First-principles data

## cubic Cs2SnHgBr6 (space group #225), neutral vacancy on the Cs sublattice (VCs), 40-atom simulation cell, with respect to the elemental phases
r2SCAN+D3(BJ) results
remark: doubtful
E_form: 4.04 eV

## tetragonal Cd3SnTe4 (space group #121), neutral vacancy on the Cd sublattice (VCd) (site 2 of 2), 32-atom simulation cell, with respect to the elemental phases
MACE-MPA-0 (machine-learned potential) results
E_form: 0.63 eV

## hexagonal Sc2Ru12P7 (space group #174), neutral vacancy on the Sc sublattice (VSc) (15-fold site), 42-atom simulation cell, with respect to the elemental phases
HSE results
remark: doubtful: it includes the strain energy of another functional's geometry
E_form: 5.57 eV

## trigonal MgLaRu (space group #157), neutral H interstitial defect (H_i), 27-atom simulation cell, with respect to the elemental phases
GGA-PBEsol results
E_form: -0.74 eV

## monoclinic Na2Ga2O2SSe (space group #6), neutral vacancy on the Se sublattice (VSe), 32-atom simulation cell, with respect to the elemental phases
GGA-PBEsol results
E_form: 2.37 eV

## monoclinic In4Ga3AlP8 (space group #6), neutral antisite In on the Ga sublattice (InGa) (site 2 of 3), 32-atom simulation cell, with respect to the elemental phases
MACE-MPA-0+D3(BJ) (machine-learned potential) results
E_form: 0.52 eV

## triclinic ordered Sn0.5Ge0.125Si0.375 (space group #1), neutral vacancy on the Sn sublattice (VSn) (next to 2 Si and 2 Sn), 32-atom simulation cell, with respect to the elemental phases
GGA-PBEsol results
E_form: 1.19 eV

## orthorhombic La2Ir3ZnGe4 (space group #21), neutral vacancy on the Ir sublattice (VIr) (5-fold site), 30-atom simulation cell, with respect to the elemental phases
vdW-DF-C09 results
remark: doubtful: it includes the strain energy of another functional's geometry
E_form: 1.26 eV

## monoclinic Ti3SiO8 (space group #6), neutral native Si interstitial (Si_i), 24-atom simulation cell, with respect to the elemental phases
GGA-PBEsol results
E_form: 2.46 eV

## tetragonal La2YGaN (space group #123), neutral antisite Ga on the La sublattice (GaLa), 30-atom simulation cell, with respect to the elemental phases
PET-MAD-S 1.6 (machine-learned potential) results
remark: doubtful: the cell's symmetry or starting geometry may have kept it from a lower structure
E_form: 1.31 eV

## tetragonal Rh3Ni3Cu2Al8 (space group #123), neutral antisite Cu on the Rh sublattice (CuRh) (site 1 of 3), 32-atom simulation cell, with respect to the elemental phases
SevenNet-0 (machine-learned potential) results
E_form: 1.72 eV

## rhombohedral YSc5InN7 (space group #160), neutral vacancy on the Sc sublattice (VSc) (site 4 of 5), 42-atom simulation cell, with respect to the elemental phases
r2SCAN+rVV10 results
E_form: 10.45 eV

## tetragonal HfZrCN (space group #99), neutral antisite N on the C sublattice (NC) (next to 4 Hf and 2 Zr), 48-atom simulation cell, with respect to the elemental phases
vdW-DF3-opt1 results
remark: doubtful: it includes the strain energy of another functional's geometry
E_form: -2.04 eV

## rhombohedral Y5Zr3N8 (space group #166), neutral vacancy on the Y sublattice (VY) (site 2 of 3), 32-atom simulation cell, with respect to the elemental phases
HSE results
remark: doubtful: it includes the strain energy of another functional's geometry
E_form: 4.81 eV

## tetragonal Ti2PdSi2 (space group #127), neutral vacancy on the Si sublattice (VSi), 30-atom simulation cell, with respect to the elemental phases
r²SCAN results
E_form: 2.60 eV

## rhombohedral RbYIn2Cl6 (space group #146), neutral H interstitial defect (H_i), 30-atom simulation cell, with respect to the elemental phases
GGA-PBEsol results
E_form: 1.61 eV

## tetragonal TiAuAl2 (space group #123), neutral vacancy on the Au sublattice (VAu), 32-atom simulation cell, with respect to the elemental phases
GGA-PBEsol results
E_form: 2.69 eV

## trigonal W2V2S7Se (space group #156), neutral antisite vanadium on the W sublattice (site 2 of 2), 36-atom simulation cell, with respect to the elemental phases
r2SCAN+D3(BJ) results
E_form: -0.17 eV

## Ba2TiSe4 (space group P21/m), neutral Se vacancy (site 2 of 3), 28-atom cell, from the pure elements
HSE results
remark: doubtful: it includes the strain energy of another functional's geometry
E_form: 3.67 eV

## tetragonal La2Ir3CuP4 (space group #115), neutral antisite Cu on the La sublattice (CuLa), 30-atom simulation cell, with respect to the elemental phases
PET-OMAD-S (machine-learned potential) results
E_form: 4.52 eV

## trigonal LaRuIn (space group #157), neutral antisite La on the Ru sublattice (LaRu) (next to 3 In and 6 La), 27-atom simulation cell, with respect to the elemental phases
GGA-PBEsol results
E_form: 0.99 eV

## trigonal Sc3Pd2Al3Si (space group #157), neutral antisite Pd on the Sc sublattice (PdSc), 54-atom simulation cell, with respect to the elemental phases
HSE results
remark: doubtful: it includes the strain energy of another functional's geometry
E_form: 0.55 eV

## hexagonal Sr6PtBi2 (space group #189), neutral antisite Pt on the Bi sublattice (PtBi), 27-atom simulation cell, with respect to the elemental phases
r²SCAN results
E_form: 1.09 eV

## rhombohedral LaYPS (space group #160), neutral vacancy on the S sublattice (VS), 52-atom simulation cell, with respect to the elemental phases
r²SCAN results
E_form: 5.14 eV